Computed values

With DFT (r2SCAN), we obtain for RaRuTeO₆ (P312) a magnetization M of 0.00 μB per atom.
Calculations on Eu₄Bi₃ (I4̄3d) with r²SCAN+rVV10 yield a magnetization M of 0.00 μB per atom.